Crystal  Symmetry  Theory  Remark  Energy of mixing from Ti4O and Ti4C in the Pm-3m structure [meV/atom]
Ti8CO  Fm-3m, cubic  WC  doubtful: it includes the strain energy of another functional's geometry  -24.69